formula	system	functional	remark	result
bulk orthorhombic Pca2_1 HfO2	unstressed	r2SCAN+rVV10	not checked against measurements	spontaneous polarization normal to (001) (counted from cubic fluorite) 54.8 μC/cm²
bulk tetragonal (P4mm) KNbO3	stress-free	r2SCAN+rVV10	not checked against measurements	spontaneous polarization normal to (001) 37.8 μC/cm²